Calculated properties

r²SCAN+rVV10 gives triclinic C18H10F12I2N2 (No. 2) an average net Bader charge per C atom of 0.52 e, an average net Bader charge per H atom of 0.07 e, an average net Bader charge per N atom of -1.31 e, an average net Bader charge per I atom of 0.24 e and an average net Bader charge per F atom of -0.67 e.

r2SCAN gives hexagonal LuGaO3 (No. 185) an average net Bader charge per Lu atom of 2.21 e, an average net Bader charge per Ga atom of 1.95 e and an average net Bader charge per O atom of -1.39 e.